Computed values

When a (010)-oriented surface of cesium chloride CsCl2 (space group C2/m) (7.1 Å film) is calculated with HSE03, the ionization potential is 5.72 eV.
When a 2D sheet of Mg-Zn-Bi compound MgZnBi (space group C2/m) (2 layers) is calculated with r²SCAN+D3(BJ), the density of states within about 0.2 eV of the Fermi level is 0.189 states/eV per atom.
When a (110)-oriented surface of Cu-Sn compound Cu8Sn (space group I4/mmm) (11.0 Å film) is calculated with LDA, the work function is 4.87 eV.
We ran r2SCAN on Ru substituting for Pd in L12 FePd3 (space group Pm-3m) (1 in 24) (remark: doubtful: it includes the strain energy of another functional's geometry) and found that its substitution energy is 1.01 eV.
When a neutral vacancy on the gallium sublattice (next to 4 As) in ordered In0.5Ga0.5As0.75Sb0.25 (space group Pmm2) (32-atom cell, from the pure elements) is calculated with PBEsol (remark: doubtful), the formation energy is 2.44 eV.
We ran r2SCAN on a (11-20)-oriented surface of cesium rhodium selenide CsRhSe2 (space group R3m) (3.9 Å film) and found that its surface energy is 0.36 J/m².
When a neutral vacancy on the zinc sublattice (next to 4 Se) in ordered Mg0.5Zn0.5Se0.75Te0.25 (space group Cm) (32-atom cell) is calculated with LDA, the calculated widest gap near the Fermi level is 1.544 eV and the calculated gap between filled and empty levels is 0.000 eV.
When Ag4Cu3Al (space group R3m) is calculated with EAM (force field), the lowest optical phonon at the zone centre (negative if imaginary) is 31.56 cm⁻¹.
We ran r2SCAN on a zirconium substitutional on hafnium in Hf-Fe-Ir compound Hf2FeIr (space group Fm-3m) (1 in 16) and found that its substitution energy is 0.26 eV.
When the La-Pt compound La3Pt2 (space group R-3) is calculated with r2SCAN, the density of states within about 0.4 eV of the Fermi level is 0.910 states/eV per atom.
We ran HSE06 on a silver substitutional on copper in La-Y-Pd-Cu compound LaYPdCu (space group F-43m) (1 in 8) and found that its density of states within about 0.4 eV of the Fermi level is 0.588 states/eV per atom.
When the V-W-Mo compound V3W3Mo (space group P-1) is calculated with HISS, the density of states within about 0.4 eV of the Fermi level is 0.603 states/eV per atom.
When a (111)-oriented surface of manganese rhodium boride Mn2Rh6B (space group Fm-3m) (13.4 Å film) is calculated with r2SCAN, the mean distance to the nearest neighbour is 2.188 Å, the distance between the film's outermost nuclei is 11.32 Å and the shortest distance between two atoms is 2.010 Å.
When the (101) surface of Nb5Cr4Fe (space group P4/mmm) (9.0 Å film) is calculated with r²SCAN+rVV10, the density of states within about 0.2 eV of the Fermi level is 0.858 states/eV per atom, the spin polarisation near the Fermi level is -20.02 % and the largest spin moment on one atom is 3.580 μB.
When the (11-20) surface of K2CuIrH6 (space group P-3m1) (5.6 Å film) is calculated with HSE06, the calculated smallest direct gap is 3.269 eV.
When the Zr-Co-Pt compound Zr2CoPt (space group Pmc21) is calculated with PBEsol, the formation energy is -0.71 eV per atom.